When the reaction [C4H10O3Si]H* + HfCl4 → [C4H10O3Si]HfCl3* + HCl at a full inhibitor layer of butyltrihydroxysilane (bound by Si(nBu)(OH)3 + OH* → SiC4H11O3* + H2O; 4.2 per nm²), less one molecule per cell, on amorphous HfO2 with 6.7×10¹⁴ OH/cm² (1.19 nm² surface unit cell) is calculated with optB88-vdW//r²SCAN+rVV10 (remark: not checked against measurements; an unconfirmed saddle; one patch of a glass that a learned potential made; the reference layer relaxed to a lower form), the transition-state energy (relative to the separated reactants) is -0.44 eV and the activation barrier (from the adsorbed state) is 1.19 eV.

We ran r²SCAN+rVV10 on the reaction HfCl4 → HfCl3* + Cl* at a full inhibitor layer of butylsilane (bound by SiH3(nBu) → SiC4H10* + H2; 6.3 per nm²) on pristine Ru(0001) (1.57 nm² surface unit cell) (remark: not checked against measurements; from a constrained structure, not a true saddle; the inhibitors move aside, over an unknown barrier; the reference layer relaxed to a lower form) and found that its transition-state energy (relative to the separated reactants) is 4.36 eV, its activation barrier (from the adsorbed state) is 4.73 eV and its shift of the transition-state energy by the inhibitor (inhibited less uninhibited surface, each at its best site) is 7.18 eV.

We ran rev-vdW-DF2//r²SCAN+rVV10 on the reaction Hf(MeCp)2Me2 → Hf(MeCp)Me2* + MeCp* (Hf(MeCp)2Me2 = dimethylbis(methylcyclopentadienyl)hafnium) at a full inhibitor layer of bis(dimethylamino)dimethylsilane (bound by SiMe2(NMe2)2 → SiC4H12N* + C2H6N*; 1.3 per nm²) on pristine W(110) (1.48 nm² surface unit cell) (remark: not checked against measurements; from a constrained structure, not a true saddle; the inhibitors move aside, over an unknown barrier) and found that its transition-state energy (relative to the separated reactants) is 4.33 eV and its activation barrier (from the adsorbed state) is 4.91 eV.